Computed values

formula; case; method; remark; A_iso(C-13) at the site of maximum spin density, q = -1 [MHz]
Si vacancy near the interface of SiO2 on 4H-SiC(11-20); 4H-SiC side of interface 2, depth 5.3 Å, site with 4 C neighbors; hybrid DFT (HSE06); "one site in one model; this method missed its lab check"; 39.0